[DFT-HSE06] CaSb(10-10) surface [P63/mmc], t_film = 16.4 Å (remark: doubtful): vacuum work function = 3.04 eV